First-principles data

| formula | case | method | remark | mean Se nearest-neighbour bond length [Å] | displacement of the Se atom from its ideal lattice site [Å] | average nearest-neighbor distance of the replaced atom in the undoped crystal [Å] |
|---|---|---|---|---|---|---|
| InSb (F-43m) with Se replacing 3.12% of the Sb atoms (4.5×10²⁰ cm⁻³) | periodic array of neutral dopants, at the undoped r2SCAN+rVV10 lattice, site symmetry -43m | DFT-r2SCAN | not checked against measurements | 2.784 | 0.00 | 2.824 |